Simulation summary

Task: estimate the r2SCAN meta-GGA result for a Zr<sub>3</sub>In contact to gallium nitride (0001).
Answer: interfacial energy σ -1.33 J/m^2

Task: estimate the r2SCAN meta-GGA result for Pd2Ga on ZnTe(110).
Answer: interfacial energy σ 0.99 J/m^2